Calculated properties

| crystal | symmetry | system | theory | remark | result |
|---|---|---|---|---|---|
| rutile TiO2 with 2 Ti replaced by Gd and 1 oxygen vacancy in a supercell of 16 formula units | - | energetically most favorable arrangement found, stress-free (P1), referred to the ideal rutile cell with a ≤ b | PBEsol | the same calculation in r2SCAN+rVV10 missed its lab check; the rutile cell is partly reconstructed; the rutile cell can't hold a distortion that may lower it; the cell is polar, so this may be a frozen ferroelectric's response; undoped rutile TiO2 comes out much too soft | soft-mode frequency along a 43 cm-1; soft-mode frequency along b 43 cm-1; soft-mode frequency along c 58 cm-1; soft-mode share of the ionic permittivity along a 0.11; soft-mode share of the ionic permittivity along b 0.10; soft-mode share of the ionic permittivity along c 0.19 |
| restructured bare (001) surface of monoclinic HfO2 following uptake of 11.4 HF per nm² | - | reaction HF(g) → HF(surface, split or whole), A = 1.05 nm² per surface cell | r²SCAN+rVV10 | not checked against measurements; a rebuilt layer, which a real surface needn't reach | mean reaction energy (from zero up to this coverage) -1.85 eV; mean reaction energy (from 8.5 per nm² up to this coverage) -1.34 eV |
| low-density a-InGaZnO4 model with ρ = 4.75 g·cm⁻³ | - | Zn atom (bonded to 3 O; 3.03 Å from the defect) at an O vacancy holding one H (charge +1; as H on metal; the missing O was bonded to 3 In; nearest metals In at 2.2 Å, In at 2.2 Å, In at 3.0 Å, Zn at 3.2 Å and In at 3.7 Å) | r²SCAN | such values missed their lab check; a learned potential made the glass | quadrupole coupling C_Q of ⁶⁷Zn 53.6 MHz; field-gradient asymmetry η 0.31 |
| Si (elemental silicon) | - | substitutional N next to substitutional Pt, charge 0, spin 1/2, about C1 symmetry, nucleus: Si with 4 Si at 2.35 to 2.37 Å, 3.83 Å from the atom with the most spin | DD-PBE0 on HSE06 geometries | this charge is never the stable one; the isotropic part lacks core polarization | isotropic ²⁹Si hyperfine coupling a -37.1 MHz; axial ²⁹Si hyperfine coupling b (A∥ = a + 2b) -4.28 MHz |
| amorphous organosilica (SiCOH) with a quarter of its siloxane linkages replaced by Si-CH2-Si (represented by Si32C16O48H32) | - | one H2O molecule, most favorable site in one cell, center to nearest glass atom 2.19 Å before insertion, shortest contact after insertion 1.96 Å for H–O, no thermal motion | r²SCAN+rVV10 | the glass is a bond-switching model | harmonic wavenumber of the guest with the glass held still (highest mode) 3770 cm-1; harmonic wavenumber of the guest with the glass held still (2nd highest mode) 3670 cm-1; harmonic wavenumber of the guest with the glass held still (3rd highest mode) 1600 cm-1; harmonic wavenumber of the guest with the glass held still (4th highest mode) 500 cm-1; harmonic wavenumber of the guest with the glass held still (5th highest mode) 440 cm-1; harmonic wavenumber of the guest with the glass held still (6th highest mode) 360 cm-1 |
| amorphous Ga-Zn oxide (Ga:Zn = 5:1) | - | Ga atom (with a share of the trapped electrons; neighbours O at 1.85 and 1.92 Å; H at 1.63 Å; nearest metal Ga at 2.48 Å; 1.35 Å from the defect) at an O vacancy holding one H (charge -1; as H on metal; the missing O was bonded to 3 Ga; nearest metals Ga at 1.3 Å, Ga at 2.0 Å, Ga at 2.4 Å, Ga at 3.0 Å and Ga at 3.5 Å) | LAK on r²SCAN geometries | such values missed their lab check; a learned potential made the glass; metals trap two of the electrons, and in HSE06 such forms are almost never as stable as charge +1; the sign means little, as η is near 1 | quadrupole coupling C_Q of ⁷¹Ga 17.6 MHz; field-gradient asymmetry η 0.94 |
| gaseous Ta(OEt) | - | name: ethoxotantalum | ωB97M-V//ωB97X-D3(BJ) | not checked against measurements; a ground state's spin is unsure | adiabatic ionization energy 6.56 eV |
| Si dangling bond (backed by two Ge and one Si) with added F near the interface of HfO2/SiO2 on Si0.75Ge0.25(001) strained to Si | - | Si0.75Ge0.25 side of interface 4, the lower (001) face of Si0.75Ge0.25 against SiO2, 0.6 Å in | HISS | one site in one model; the site was built around H, so may be tight; a lower structure may be missing; not checked against measurements | binding energy (positive if bound) relative to a free F atom (charge 0 before and after) 5.49 eV; binding energy (positive if bound) relative to a free F atom (Fermi level at the VBM of Si0.75Ge0.25) 5.49 eV; binding energy (positive if bound) relative to a free F atom (Fermi level at mid-gap of Si0.75Ge0.25) 5.49 eV; binding energy (positive if bound) relative to a free F atom (Fermi level at the CBM of Si0.75Ge0.25) 5.12 eV |
| clean ruthenium (0001) surface | - | ordered monolayer of the amine C4H11N (R-NH2 → RNH2*, R = butyl), molecular coverage 4.54 nm⁻², 2 per periodic cell | optB88-vdW on rev-vdW-DF2 geometries | not checked against measurements; noisy by about 0.05 eV | work function of the uncoated surface 5.32 eV |
| Ge-O bond-breaking step in wet etching of GeO2 (modeled by the Ge(OH)F2-OGe(OH)3 cluster) by liquid water | - | associative mechanism, in pure water, 3 extra water molecules treated explicitly | ωB97M-V/SMD//B3LYP-D4 | this method missed its lab check | electronic energy of the reactant complex relative to the separated reactants -55.4 kJ/mol; electronic energy of the first transition state relative to the separated reactants (Ge-O forms) -51.6 kJ/mol; electronic energy of the first intermediate relative to the separated reactants (adduct) -81.0 kJ/mol; electronic energy of the second transition state relative to the separated reactants (Ge-O forms) -54.7 kJ/mol; electronic energy of the second intermediate relative to the separated reactants (adduct) -81.1 kJ/mol; electronic energy of the third transition state relative to the separated reactants (H transfer) -61.9 kJ/mol |
| HfSi (hafnium monosilicide) | Pnma | Hf on Si's site paired with one Si vacancy | r²SCAN + transition-state theory with r²SCAN vibrations | this method missed its lab check on diffusion in compounds; uses lower magnetic states in which it wasn't relaxed | log10 of the defect's own diffusion coefficient in cm²/s at 300 °C (along a) -32.0 |
| GaN (gallium mononitride) | - | Rh interstitial defect, total magnetization (μB): 2 for q = +1, 1 for q = 0 | r²SCAN | this method missed its lab check | transition level above valence band (+1/0) 1.31 eV; transition level below conduction band (+1/0) 1.06 eV |
| 180° domain wall on (100) in ferroelectric orthorhombic Pca2_1 Hf0.5Zr0.5O2 with W substituted for Hf at the wall | - | with the tetragonal pattern reversed and the polar layers in register, cations ordered in planes that alternate along c, charge +2, defect at (0, 0, 0) of the non-polar parent's cell, one defect per 51 Å² of wall, wall moving with oxygen crossing the cation plane | r²SCAN on r²SCAN+rVV10 geometries | not checked against measurements | barrier for the same area of wall without the defect 0.105 eV |
| amorphous In-Ga-Zn oxide (In:Ga:Zn = 10:1:1) | - | O atom (bonded to 3 In and 1 Zn at 2.01 to 2.43 Å), defect-free, quenched sample 4 | HSE06 on r²SCAN geometries | such values missed their lab check; a learned potential made the glass | quadrupole coupling C_Q of ¹⁷O 2.14 MHz |
| electron-induced loss of a singly charged hydrogen cation from gas-phase C2H5Cl leaving neutral CH2ClCH2 and 2 free electrons | - | parent molecule: chloroethane | ωB97M-V//ωB97X-D3(BJ) | - | thermochemical threshold energy at 0 K 17.75 eV |
| clean TiN(100) | - | reaction C5H7O2* + H2O → Hacac + OH* at a full inhibitor layer of acetylacetone (enol) (bound by Hacac → C5H7O2* + ½ H2; 3.4 per nm²), 1.78 nm² periodic slab, gas held at 10 Pa | transition-state theory on r²SCAN+rVV10 | this method missed its lab check on layers' densities and losses; no saddle was found | log10 of the net rate per site in s⁻¹, ignoring competing reactions (150 °C) -4.1; log10 of the net rate per site in s⁻¹, ignoring competing reactions (250 °C) -1.4; log10 of the net rate per site in s⁻¹, ignoring competing reactions (350 °C) 0.0; log10 of the net rate per site in s⁻¹, ignoring competing reactions (450 °C) 1.0 |
| amorphous Si3N4 with 4.3 NH2 and 4.3 NH per 100 Å² of surface | - | tetrakis(dimethylamido)hafnium adsorbed on a full inhibitor layer of acetylacetone (enol) (bound by Hacac + NH2* → C5H7O2* + NH3; 3.4 per nm²), less one molecule per cell,, 1.16 nm² periodic slab, gas held at 10 Pa | transition-state theory on HSE06-D3(BJ)//r²SCAN+rVV10 | not checked against measurements; one patch of a glass that a learned potential made; the slab has a lower form; with estimated vibrations | log10 of the equilibrium fractional coverage by the intact molecule, ignoring reactions (250 °C) -11.2 |
| bare Ir(111) surface | - | In atom (in CH3In; bonded to C, and to 3 Ir of the surface) of reacted InMe3 (split into CH3In (on Ir) and 2 × CH3 (on Ir)), 0.98 nm⁻² coverage | RPBE ΔSCF on r²SCAN+rVV10 geometries | not checked against measurements; other products may be lower | core-level In 3d5/2 binding-energy shift (relative to In bonded to 3 C in gaseous InMe3, after adding the adsorbate-free surface's work function) -1.22 eV |
| methylated amorphous SiO2 (a model of SiOCH), with 2.8 Si-CH3 and 1.4 OH per nm² | - | reaction BuCCH → C6H9* + H* (by C-H scission, opening one of the surface's Si-O bonds; BuCCH = 1-hexyne), 1.45 nm² cell, gas at 10 Pa | transition-state theory on HSE06-D3(BJ)//r²SCAN+rVV10 | r2SCAN+rVV10 missed its lab check on sticking probabilities; one patch of a glass that a learned potential made; the product can fall back, so it assumes a further step that takes 1 s; the slab may have a lower form; with estimated vibrations | log10 of the net rate per site in s⁻¹, ignoring competing reactions (150 °C) -20.3; log10 of the net rate per site in s⁻¹, ignoring competing reactions (250 °C) -16.7; log10 of the net rate per site in s⁻¹, ignoring competing reactions (350 °C) -14.1; log10 of the net rate per site in s⁻¹, ignoring competing reactions (450 °C) -12.6 |
| CH2NH(ads) → CH2N(ads) + H(ads) on Si-terminated IrSi(011) (axes b < a < c) | - | - | rev-vdW-DF2 | this method missed its lab check | activation barrier from the adsorbed reactant 1.06 eV; energy of the transition state relative to the gas-phase reactant -0.63 eV |
| Mo(NH)Br3 adsorbed on the Mo/N-terminated (001) surface of β-Mo2N | - | - | rev-vdW-DF2 | the program warned about an electronic state | net Bader charge on the adsorbate -1.19 e; work function change on adsorption (one adsorbate per 1.08 nm²) 0.06 eV; highest harmonic wavenumber of the adsorbate 3363 cm-1 |
| SiI2CH2CHCH2(ads) → SiICH2CHCH2(ads) + I(ads) on Si-terminated PtSi(011) (axes b < a < c) | - | - | harmonic transition-state theory on optB88-vdW//rev-vdW-DF2 | the same calculation in rev-vdW-DF2 missed its lab check on barriers | log10 of the forward rate constant in s⁻¹ (200 °C) 11.0; log10 of the forward rate constant in s⁻¹ (300 °C) 11.3; log10 of the forward rate constant in s⁻¹ (400 °C) 11.6; log10 of the backward rate constant in s⁻¹ (300 °C, per site at unit coverages) 7.9 |
| isolated neutral H–Li atom pair | - | pair energy minus the sum of the isolated-atom energies, lowest state found | scalar-relativistic Hartree-Fock | not checked against measurements | interaction energy (0.6 Å apart) 13.08 eV; interaction energy (0.7 Å apart) 8.367 eV; interaction energy (0.8 Å apart) 5.078 eV; interaction energy (0.9 Å apart) 2.787 eV; interaction energy (1 Å apart) 1.206 eV; interaction energy (1.1 Å apart) 0.131 eV |
| beta-brass (CuZn) | Pm-3m | - | rev-vdW-DF2 | not checked against measurements; has imaginary modes | harmonic free energy of formation at 200 °C -0.091 eV/atom; harmonic free energy of formation at 300 °C -0.092 eV/atom; harmonic free energy of formation at 400 °C -0.092 eV/atom |
| gas-phase reaction SiF3(StBu) → SiF3 + StBu | - | - | CCSD(T)//PBE0-D3(BJ) | not checked against measurements | bond dissociation enthalpy at 298 K 393.3 kJ/mol |
| magnesium-doped tetragonal HfO2 (space group P42/nmc) with Mg on 3.12% of its cation sites and compensating vacancies on 1.56% of its O sites | - | epitaxially strained to the (111) plane of the polar phase at -1% biaxial strain, in its own lowest-energy orientation, single Hf31MgO63 SQS | r²SCAN+rVV10 | this method missed its lab check; the tetragonal cell is distorted, and is tetragonal only on average | energy relative to the polar Pca21 film 50.0 meV per formula unit |
| amorphous oxide of Ga and Zn in the atomic ratio 1:1 | - | O atom (bonded to 1 Ga and 2 Zn at 1.81 to 1.93 Å), defect-free quenched configuration #1 | r²SCAN | such values missed their lab check; a learned potential made the glass | quadrupole coupling C_Q of ¹⁷O 4.80 MHz; field-gradient asymmetry η 0.20 |
| the aqueous conversion of [Cd(HO2)(H2O)5]⁺ (octahedral, singlet, ligand bound by 1 O, protonated at O) to [Cd(H2O2)(OH)(H2O)5]⁺ (capped octahedral, singlet, ligand bound by 1 OH, protonated at O and coordinated O) | - | balanced by liquid water; ligand, in any protonation state: peroxide | ωB97M-V/SMD//B3LYP-D4 with 12 explicit outer waters and a learned potential's vibrations | not checked against measurements; unsure by about 10 kJ/mol | standard Gibbs energy change at 25 °C 25.0 kJ/mol |
| CHCHCHCCH on the Hf/N-terminated (100) surface of HfN | - | - | rev-vdW-DF2 | the program warned about an electronic state | net Bader charge on the adsorbate -1.30 e; work function change on adsorption (one adsorbate per 1.03 nm²) 0.47 eV; highest harmonic wavenumber of the adsorbate 3058 cm-1 |
| amorphous SiCN:H with a hydrogen content of 39 at.% (simulation cell Si36N22C28H54) | - | reaction Si-H + HCl → Si-Cl + H2 of one molecule with one Si-H bond, one typical bond, r(Si–H) = 1.5 Å, CN(attacked Si) = 1 H + 1 N + 2 C, CN(leaving H) = 1 Si | r²SCAN on r²SCAN+rVV10 geometries | not checked against measurements; the glass is a bond-switching model | energy of the molecule beside the bond before it reacts (relative to the free gas and the empty glass) -0.23 eV |
| HfO2/SiO2 on Si(001) | - | Si atom (bonded to 4 Si at 2.36 to 2.38 Å; 5.4 Å from the defect's centre; 1.7 Å into the Si from the Si/SiO2 interface at the channel's upper face) at interstitial H (charge -1; 0.9 Å into the amorphous SiO2 from the Si/SiO2 interface at the channel's upper face) in a stack | PBEsol ΔSCF on HSE06 geometries | atoms' shifts narrowly missed their lab check; one small model of the interface; the frozen core made Si's shifts 12% too large in test molecules | core-level Si 2p binding-energy shift (relative to the same atom without the defect) -0.27 eV; initial-state part of the Si 2p shift (relative to the same atom without the defect) -0.28 eV; final-state (screening) part of the Si 2p shift (relative to the same atom without the defect) 0.01 eV |
| PtCl2(CO) + SiH4 → PtH(SiH3)Cl2(CO) (gas phase, oxidative addition) | - | - | ωB97X-D3(BJ) | a species has a lower, rearranged form; the bond is only partly broken in the product | reaction entropy at 298 K and 1 bar -140.2 J/(mol K); zero-point contribution to the reaction enthalpy 10.3 kJ/mol |